Simulation summary

## GaN, Mn substituting for Ga paired with Zn substituting for Ga (Mn(Ga)–Zn(Ga)), charge 0, spin 3/2, about Cs symmetry, nucleus: Ga with 4 N at 1.93 to 2.00 Å, 3.18 Å from the atom with the most spin
r²SCAN on HSE06 geometries results
e²qQ/h for ⁶⁹Ga: 16.7 MHz
Voronoi spin population of the atom: 0.006 electrons